Ba6Zn2GaIn3 in Immm / optB88-vdW / electronic density of states near the Fermi level (within about 0.4 eV): 0.757 states/eV per atom
Nb11Ta in Immm, -0.5% isotropic strain within the (010) plane / GGA-PBEsol / electronic density of states near the Fermi level (within about 0.4 eV): 1.402 states/eV per atom / elastic strain energy: 0.558 meV/atom / average in-plane stress (tensile positive): -0.734 GPa
CuMgScZn in F-43m / r²SCAN / electronic density of states near the Fermi level (within about 0.4 eV): 0.497 states/eV per atom
CoNi3TaZr in Cm, ordered Cm structure with 42% unlike-atom pairs / GGA-PBEsol / electronic density of states near the Fermi level (within about 0.4 eV): 1.132 states/eV per atom / E − E(R3m ordering): -1.579 meV/atom
Co3V in P63/mmc, +1.5% isotropic strain within the (0001) plane / HISS / electronic density of states near the Fermi level (within about 0.4 eV): 0.280 states/eV per atom
Si4Ti3Zr2 in P21/c / r²SCAN / electronic density of states near the Fermi level (within about 0.4 eV): 0.589 states/eV per atom
Ag2AlZn5 in Pbam, +2% isotropic strain within the (010) plane / r²SCAN / electronic density of states near the Fermi level (within about 0.4 eV): 0.281 states/eV per atom / average in-plane stress (tensile positive): 2.383 GPa
FeNb4Ta3 in P4/mmm, antiferromagnetic order between adjacent (110) planes / mBEEF / electronic density of states near the Fermi level (within about 0.4 eV): 1.128 states/eV per atom / maximum spin magnetic moment on a single atom: 1.655 μB
CaO4Ti2 in Cmcm, under +4.5% shear between [100] and [001] / r²SCAN / electronic density of states near the Fermi level (within about 0.4 eV): 0.428 states/eV per atom / elastic strain energy: 6.888 meV/atom / shear stress τ: 4.534 GPa
CrMn6Ti5 in Immm, at 10 GPa / mBEEF / electronic density of states near the Fermi level (within about 0.4 eV): 0.897 states/eV per atom
Fe2V3 in C2/m / HSE / electronic density of states near the Fermi level (within about 0.4 eV): 0.584 states/eV per atom
Zr4Ta4SiGe3 in Pm, on the lattice of Zr4Mo4SiGe3 / GGA-PBEsol / electronic density of states near the Fermi level (within about 0.4 eV): 0.538 states/eV per atom / shear modulus (VRH average): 105.8 GPa / Young's modulus E in the Hill approximation: 272.3 GPa / Poisson's ratio (Hill): 0.286 / longitudinal wave velocity of the polycrystalline aggregate: 5.690 km/s / polycrystalline shear wave velocity: 3.114 km/s
AsGa4N2P in P3m1, ordered P3m1 structure with 40% unlike-atom pairs / GAM / electronic density of states near the Fermi level (within about 0.4 eV): 0.074 states/eV per atom
Ge2LaMnPt in I-4m2, (001) in-plane biaxial strain of -3%, no out-of-plane cell relaxation / HSE / electronic density of states near the Fermi level (within about 0.4 eV): 0.245 states/eV per atom / maximum spin magnetic moment on a single atom: 4.079 μB
Cd4S3Sn2Te3 in P3m1 / TASK / electronic density of states near the Fermi level (within about 0.4 eV): 0.115 states/eV per atom
C14H10N4S4 in P-1, at 1 GPa / r2SCAN+D3(BJ) / electronic density of states near the Fermi level (within about 0.4 eV): 0.135 states/eV per atom
Ti8AgPdZn2 in I4/mmm / r2SCAN-L / electronic density of states near the Fermi level (within about 0.4 eV): 0.741 states/eV per atom
Al10TiW in P312, (0001) in-plane biaxial strain of +1.5%, no out-of-plane cell relaxation / rVV10 / electronic density of states near the Fermi level (within about 0.4 eV): 0.516 states/eV per atom / degree of spin polarisation around EF: -0.96 %
W4GeC in P2/c / r2SCAN-L / electronic density of states near the Fermi level (within about 0.4 eV): 0.506 states/eV per atom
LaO4Sr in Cm / r²SCAN / electronic density of states near the Fermi level (within about 0.4 eV): 0.985 states/eV per atom
Se8TaW3 in P-6m2, uniaxial strain ∥ [11-20]: +2% / r2SCAN+D3(BJ) / electronic density of states near the Fermi level (within about 0.4 eV): 0.197 states/eV per atom / elastic strain energy: 4.336 meV/atom / uniaxial stress σ (positive in tension): 3.330 GPa
Bi5PSc6 in C2/m / HSE / electronic density of states near the Fermi level (within about 0.4 eV): 0.151 states/eV per atom
Ta4V2Ge5 in Ibam / HSE12 / electronic density of states near the Fermi level (within about 0.4 eV): 0.386 states/eV per atom
Ca2Hf2Ni11Pd in I4/mmm / BEEF-vdW / electronic density of states near the Fermi level (within about 0.4 eV): 0.978 states/eV per atom / degree of spin polarisation around EF: -23.64 % / maximum spin magnetic moment on a single atom: 0.264 μB